| formula | space group | theory | lowest optical phonon at the zone centre (negative if imaginary) [cm⁻¹] |
|---|---|---|---|
| Ba2Cu4Zn3Ga | P-4m2 | SevenNet-0 (machine-learned potential) | 11.45 |